Calculated properties

r2SCAN gives 1/2[1-11](110) slip in IrAl [Pm-3m] (ε_zz = +3% (z ∥ plane normal), enthalpy at the corresponding fixed σ_zz) a slip vector length of 2.593 Å.
CCSD(T)//ωB97X-D3(BJ) predicts that the gas-phase dissociative electron attachment e⁻ + InHF → InH⁻ + F (remark: not checked against measurements) has a thermochemical threshold energy at 0 K of 3.26 eV.
scalar-relativistic Hartree-Fock predicts that a free pair of neutral lithium atoms (zero of energy at infinitely separated atoms, lowest electronic state obtained) (remark: not checked against measurements) has an interaction energy (2 Å apart) of 0.594 eV and an interaction energy (2.2 Å apart) of 0.197 eV.
harmonic transition-state theory on RPBE//rev-vdW-DF2 predicts that the reaction CHNC* → CH* + CN* on Ni-terminated δ-Ni2Si(100) (axes b < a < c) has a log10 of the forward rate constant in s⁻¹ (200 °C) of 4.3, a log10 of the forward rate constant in s⁻¹ (300 °C) of 5.8, a log10 of the forward rate constant in s⁻¹ (400 °C) of 6.9 and a log10 of the backward rate constant in s⁻¹ (300 °C, per site at unit coverages) of 1.7.
PBEsol gives the 8-formula-unit CaTiO3 perovskite supercell with 2 La substituted for Ca and 2 Al for Ti (space group P1, single quasi-random configuration, relaxed stress-free cell, referred to pseudocubic axes a ≤ b ≤ c) (remark: not checked against measurements; the perovskite cell's tilts and polarity may come from its cation order; includes local shifts around the defects) a mean polar displacement of Ti along a of 0.005 Å, a mean polar displacement of Ti along b of 0.021 Å and a mean polar displacement of Ti along c of 0.034 Å.
r2SCAN gives H_O (one H on an O site) in amorphous In-Ga-Zn oxide with In:Ga:Zn = 2:1:1 (H bound to Ga/In at 1.71/1.95 Å, q = -1, no O closer to H than the one at 2.60 Å) (remark: a learned potential made the glass; this method's wavenumbers just missed their lab check) a highest harmonic wavenumber of H of 1476 cm-1 and a Bader charge of H of -0.46 e.
ωB97X-D3(BJ) gives the pre-reactive complex for gas-phase ligand exchange between MoBr4 and AlH(CH3)2 to form MoHBr3 and Al(CH3)2Br (spin triplet) an entropy at 298 K and 1 bar relative to the separated reactants of -179.6 J/(mol K), a Mo-Al distance (additional bond between the two reactants) of 2.99 Å, a Mo-Al Mayer bond order (additional bond between the two reactants) of 0.13, a Mo-C distance (additional bond between the two reactants) of 2.43 Å, a Mo-C Mayer bond order (additional bond between the two reactants) of 0.49 and a total Hirshfeld charge on the first reactant's atoms of 0.10 e.
r²SCAN on HSE06 geometries gives a vacancy of O next to a vacancy of O in alpha-quartz SiO2 [P3221] (charge -1, spin 1/2, about C2 symmetry, nucleus: Si with 2 O at 1.68 Å and 2 Si at 2.53 Å, with the most spin) a net spin on the atom (in its Voronoi cell) of 0.329 electrons.
HSE06 on r²SCAN geometries predicts that an O atom (bonded to 2 In and 2 Zn; 3.19 Å from the defect) at an O vacancy holding two H (charge 0; as two H on metals; the missing O was bonded to 3 In; nearest metals In at 2.0 Å, In at 2.3 Å, In at 2.8 Å, Zn at 3.5 Å and Zn at 3.6 Å) in In-Zn-O in the amorphous phase (In:Zn at. ratio 1:5) (remark: such values missed their lab check; a learned potential made the glass) has a quadrupole coupling C_Q of ¹⁷O of 1.90 MHz.
PBE0-D3(BJ) gives the gas-phase reaction Co(nacnac)2 → Co(nacnac) + nacnac (nacnac: N,N'-dimethyl-2,4-pentanediiminato) (remark: not checked against measurements) a bond dissociation enthalpy at 298 K of 428.5 kJ/mol and a reaction entropy at 298 K and 1 bar of 221 J/(mol K).
r2SCAN predicts that interstitial O2 in amorphous Ga-Zn-O (Ga:Zn = 1:2) (site by a void, relaxed structure for q = 0: triplet O2, zero metal coordination on each O) (remark: a learned potential made the glass; not checked against measurements, and a related check on crystals missed; one site in one model; includes a lasting rearrangement of the glass) has a transition level below conduction band (0/-1) of 0.26 eV and a transition level below conduction band (-1/-2) of 0.45 eV.
ωB97M-V//r²SCAN+rVV10 gives SiMe3(NHSiMe3) adsorbed on amorphous HfO2 with 6.7 OH per nm² (undissociated, 0.84 molecules/nm²) (remark: not checked against measurements; one small patch, and a learned potential made the glass) an adsorption energy (negative if bound) of -1.14 eV.
rev-vdW-DF2 predicts that loss of one H from BHOC(CF3)(CHC(CF3)(O))* to form BOC(CF3)(CHC(CF3)(O))* and H* on iridium (111) (remark: not checked against measurements) has a reaction energy (each species adsorbed separately) of -0.61 eV.
HSE06 gives P on Si's site next to interstitial O in beta-Si3N4 [P63/m] (in its lowest form at each charge) (remark: the supercell may bias an open shell's anisotropy; not checked against measurements) a slope of the formation energy with tensile biaxial strain in the (001) plane (charge 0) of -225 meV/%, a slope of the formation energy with tensile strain under uniaxial stress along [100] (charge 0, minimum over orientations) of -90 meV/% and a slope of the formation energy with tensile strain under uniaxial stress along [100] (charge 0, maximum over orientations) of -43 meV/%.
r²SCAN-D4//ωB97X-D3(BJ) predicts that electron-impact cracking of AsO2I gas to AsO2⁺ + I + 2e⁻ (remark: not checked against measurements) has a thermochemical threshold energy at 0 K of 12.40 eV.
TASK on r²SCAN geometries gives B-doped Si (Fd-3m, 2.3×10²⁰ cm⁻³, 0.463 at.% substitutional B) (periodic charge-neutral doping, pristine r2SCAN lattice constants, SOC not included) (remark: the same calculation in HSE06 missed its lab check) an optical effective mass of the holes of 0.306 m_e and a unscreened plasma energy of 1.02 eV.